AlH3F adsorbed on Ru(0001)
functional: rev-vdW-DF2
shortest bond from adsorbate Al to surface Ru: 2.53 Å
shortest bond from adsorbate H to surface Ru: 1.68 Å
Al-F bond length within the adsorbate: 1.66 Å
Al-H bond length within the adsorbate: 1.91 Å